Simulation summary

InO [I4/mmm], interstitial H | HSE | (+/0) level relative to the valence band maximum: 1.61 eV | (+/0) level's depth below the conduction band minimum: 0.02 eV
rutile O2Sn, Al–Al complex (Al_Sn–Al_Sn) | PBE0 | (+/0) level relative to the valence band maximum: 0.75 eV | (0/-) level relative to the valence band maximum: 1.04 eV | (-/2-) level relative to the valence band maximum: 1.95 eV
Cu2Ga2S3Se [C2, #5], F incorporated on the Se sublattice (F_Se) | r2SCAN with HSE06 band edges | (+/-) level relative to the valence band maximum: 1.33 eV | (+/-) level's depth below the conduction band minimum: 0.60 eV
m-HfO2, vacancy–Ba complex (V_O–Ba_Hf) | r²SCAN (remark: the host may rearrange around Ba_Hf–v_O(+2); a lower state of Ba_Hf–v_O(+2) may be missing) | (2+/0) level relative to the valence band maximum: 0.16 eV